Computed values

Within TM, PdGaSn (F-43m, #216) is found to have a density of states within about 0.4 eV of the Fermi level of 0.356 states/eV per atom.

Within r2SCAN meta-GGA, VHg2 (I4/mmm, #139) (remark: doubtful: it relaxed to a cell whose proportions differ from the given one's by over 8%) is found to have a density of states within about 0.4 eV of the Fermi level of 0.700 states/eV per atom, a highest zone-centre vibration of the computed cell of 192.0 cm⁻¹ and a largest spin moment on one atom of 2.809 μB.

SnGeSi4 (P3m1) (+0.8% uniaxial strain along [0001]) was studied in DFT-LDA, where its density of states within about 0.4 eV of the Fermi level equals 0.087 states/eV per atom, its energy relative to the unstrained cell equals 0.702 meV/atom and its uniaxial stress, positive in tension equals 1.256 GPa.

Within DFT-LDA, Y2ZrN3 (C2/m, #12) is found to have a density of states within about 0.4 eV of the Fermi level of 0.193 states/eV per atom.

Within r2SCAN meta-GGA, La4Pt2Zn3Ag3 (Fmm2, #42) is found to have a density of states within about 0.4 eV of the Fermi level of 0.667 states/eV per atom.

Within r²SCAN+D4, InAl3B2As6 (P3m1, #156) (lattice parameters set to InAl3B2P6 values) is found to have a density of states within about 0.4 eV of the Fermi level of 0.068 states/eV per atom.

Within DFT (PBEsol), Ta2AlC (Cm) is found to have a density of states within about 0.4 eV of the Fermi level of 0.305 states/eV per atom and a highest zone-centre vibration of the computed cell of 701.6 cm⁻¹.

ZrTiAgCu (P4mm, #99) was studied in HSE06 hybrid DFT, where its density of states within about 0.4 eV of the Fermi level equals 0.473 states/eV per atom, its highest zone-centre vibration of the computed cell equals 275.3 cm⁻¹ and its energy of mixing from Ti2AgCu and Zr2AgCu in the P4mm structure equals 21.35 meV/atom.

Mn5Fe3 (R32, #155) was studied in DFT (PBEsol), where its density of states within about 0.4 eV of the Fermi level equals 1.447 states/eV per atom, its spin polarisation near the Fermi level equals 10.40 %, its shear modulus (Hill average) equals 111.8 GPa, its Young's modulus (Hill average) equals 280.8 GPa, its highest zone-centre vibration of the computed cell equals 369.9 cm⁻¹ and its largest spin moment on one atom equals 1.640 μB.

ScTiAg4 (P4/mmm, #123) was studied in r2SCAN meta-GGA, where its density of states within about 0.4 eV of the Fermi level equals 0.413 states/eV per atom, its spin polarisation near the Fermi level equals 13.58 % and its largest spin moment on one atom equals 0.772 μB.

Within HSE06 hybrid DFT, Mg2CdSc6In3 (C2/m) (+2.4% biaxial strain in the (100) plane) is found to have a density of states within about 0.4 eV of the Fermi level of 0.614 states/eV per atom, an energy relative to the unstrained cell of 9.358 meV/atom and a mean in-plane stress, positive in tension of 2.651 GPa.

Within r2SCAN meta-GGA, Sc3HfZr2Ni6 (C2/m, #12) (biaxial ε_∥ = +2%, (001) plane) is found to have a density of states within about 0.4 eV of the Fermi level of 0.785 states/eV per atom, an energy relative to the unstrained cell of 6.082 meV/atom and a mean in-plane stress, positive in tension of 2.881 GPa.

Within DFT (PBEsol), MgTa3B8 (P6/mmm, #191) is found to have a density of states within about 0.4 eV of the Fermi level of 0.235 states/eV per atom, a shear modulus (Hill average) of 199.3 GPa, a Young's modulus (Hill average) of 471.7 GPa, an elastic constant C11 of 603.9 GPa, an elastic constant C12 of 77.38 GPa and an elastic constant C13 of 124.2 GPa.

Within vdW-DF-cx, RhCu2Sn (C2/m) is found to have a density of states within about 0.4 eV of the Fermi level of 0.455 states/eV per atom.

Within r²SCAN+SOC, Ca2LaN2 (C2/m) is found to have a density of states within about 0.4 eV of the Fermi level of 0.172 states/eV per atom.

ZrTi2Co6Ge3 (Immm) was studied in r2SCAN meta-GGA, where its density of states within about 0.4 eV of the Fermi level equals 0.214 states/eV per atom, its spin polarisation near the Fermi level equals 89.50 %, its highest zone-centre vibration of the computed cell equals 289.4 cm⁻¹, its largest spin moment on one atom equals 1.202 μB and its energy of mixing from TiCo2Ge and ZrCo2Ge in the Fm-3m structure equals 10.59 meV/atom.

Within r²SCAN-L, BaAgS2 (P4/mmm) is found to have a density of states within about 0.4 eV of the Fermi level of 0.408 states/eV per atom.

Within r²SCAN+rVV10, GeGa4STe6 (P-3m1, #164) is found to have a density of states within about 0.4 eV of the Fermi level of 0.346 states/eV per atom.

CuInSn (P42/mmc, #131) was studied in HSE06 hybrid DFT, where its density of states within about 0.4 eV of the Fermi level equals 0.296 states/eV per atom.

Within r²SCAN+rVV10, ZrMg5 (P2/m, #10) is found to have a density of states within about 0.4 eV of the Fermi level of 0.609 states/eV per atom.

Within r²SCAN+D3(BJ)-ATM, Y2Cu2Sn (P2/m, #10) is found to have a density of states within about 0.4 eV of the Fermi level of 0.612 states/eV per atom.

Within WC, Cu3Au-type VPt3 is found to have a density of states within about 0.4 eV of the Fermi level of 1.053 states/eV per atom, a spin polarisation near the Fermi level of 65.38 % and a largest spin moment on one atom of 1.424 μB. In the lab, VPt3 (phase not stated) shows an ordered moment of 1 μB (for V, 1.7 K, atomically ordered).

dimanganese nitride (Pnnm, #58) was studied in PBEsol+SOC, where its density of states within about 0.4 eV of the Fermi level equals 0.761 states/eV per atom, its largest spin moment on one atom equals 2.119 μB and its largest orbital moment on one atom, in size equals 0.016 μB. Experiment gives Mn2N (orthorhombic, Pbcn) an ordered moment of 1.6 μB (for Mn, 120 K).

Pd9Al2Cd (P-3m1, #164) was studied in WC, where its density of states within about 0.4 eV of the Fermi level equals 0.819 states/eV per atom.